According to r²SCAN, a vanadium-site vacancy in tetragonal Al₃V (#139) (D0_22 structure) (remark: this method missed its lab check on diffusion in compounds; uses lower magnetic states in which it wasn't relaxed) has a migration barrier in the basal plane of 3.77 eV and a sum of defect formation energy and basal-plane migration barrier, stoichiometric crystal at 300 °C of 5.13 eV. According to PBEsol on r2SCAN geometries, vacancy-mediated Ti diffusion in cubic RuAl (#221) (occupying the Al lattice site, associated with a missing Al atom) (remark: not checked against measurements; activation energies built on it missed their lab check) has a migration energy for three-dimensional diffusion of 3.33 eV and a highest saddle-point energy for solute jumps, relative to the most stable solute–vacancy pair of 3.33 eV. According to GGA-PBEsol, a Pd-site vacancy in hexagonal Pd₂Si (#189) (remark: the same calculation in r2SCAN missed its lab check on diffusion in compounds; the crystal distorts easily, so it may depend on the cell) has a migration barrier in the basal plane of 1.13 eV, a sum of defect formation energy and basal-plane migration barrier, stoichiometric crystal at 300 °C of 2.24 eV, a migration energy Em (∥ c) of 0.88 eV and a c-axis diffusion activation energy Q, E_f + Em, stoichiometric composition at 300 °C of 1.99 eV. At the PBEsol on r2SCAN geometries level, vacancy-mediated W diffusion in cubic Nb (#229) (occupying the Nb lattice site, associated with a missing Nb atom) (remark: not checked against measurements) shows a migration energy for three-dimensional diffusion of 1.41 eV, a highest saddle-point energy for solute jumps, relative to the most stable solute–vacancy pair of 1.41 eV and a solute–vacancy binding energy (positive = attractive) of 0.07 eV. At the GGA-PBEsol level, the surface vacancy V_Al on Al/Cu-terminated CuAl(001) (C2/m phase) (ideal cleavage, energetically preferred termination, indexed in the cell with β = 125°) (remark: the same calculation in r2SCAN missed its lab check on pure metals' adatoms; its lowest form is Cu vacancy plus Cu on Al's site; a lower path may exist) shows a migration barrier across [01̄0] of 1.68 eV, a diffusion activation energy Q = E_f + Em across [01̄0], stoichiometric crystal at 300 °C of 2.62 eV and a TS energy across [01̄0] relative to the unreconstructed defect of 1.41 eV. According to r²SCAN, diffusion of the Al vacancy along the Σ5 (310)[001] symmetric tilt grain boundary in θ-CuAl2 (remark: not checked against measurements) has a ΔEm ([001]) of 0.29 eV, a ΔEm ([13̄0]) of 1.40 eV, an excess migration barrier over bulk for the easiest direction of -0.26 eV and a migration barrier in the easiest direction minus the bulk's, plus the segregation energy of -1.09 eV. At the r²SCAN level, Na interstitial migration in MgO (path: the lowest for long-range travel, charge +1) (remark: not checked against measurements) shows a barrier height for migration of 0.34 eV. According to r²SCAN, Ag migration by the vacancy mechanism in Cu (Fm-3m) (on Cu's site, paired with a vacancy of Cu) (remark: not checked against measurements) has a migration energy for three-dimensional diffusion of 0.80 eV, a highest saddle-point energy for solute jumps, relative to the most stable solute–vacancy pair of 0.64 eV and a solute–vacancy binding energy (positive = attractive) of 0.16 eV. At the GGA-PBEsol level, diffusion of the Si self-interstitial along the coincidence interface of B20 CoSi(001) with Ru(0001) (5:15 surface cells in registry, relative rotation 11.6°, ruthenium strained by 2.5% and -1.4%) (remark: the same calculation in r2SCAN missed its lab check; an idealized interface; not relaxed in its magnetic state; the interface was relaxed in a higher electronic state) shows a ΔEm ([100]) of 1.85 eV and a ΔEm ([010]) of 1.85 eV. At the optB86b-vdW on r2SCAN geometries level, Ge interstitial migration in cubic CoSi₂ (#225) (remark: not checked against measurements; a lower, disordered structure isn't counted) shows a migration energy for three-dimensional diffusion of 2.72 eV and a highest saddle-point energy along the Ge diffusion path relative to bulk Ge of 4.75 eV. According to RPBE, an adsorbed calcium atom on the Ca-terminated surface of (001)-oriented I4/mmm Al₄Ca (lowest-energy termination, no surface reconstruction) (remark: the same calculation in r2SCAN missed its lab check on pure metals' adatoms; uses lower magnetic states in which it wasn't relaxed; this ideal face wouldn't be stable in equilibrium) has a barrier height for migration of 0.27 eV and a sum of formation and migration energies for diffusion, stoichiometric composition at 300 °C of 2.77 eV. According to RPBE on r2SCAN geometries, W migration by the vacancy mechanism in Ta2AlC (P63/mmc) (on Al's site, paired with a vacancy of Al) (remark: not checked against measurements; activation energies built on it missed their lab check) has a barrier to migration parallel to the (001) plane of 1.38 eV and a highest saddle-point energy for solute jumps, relative to the most stable solute–vacancy pair of 1.38 eV.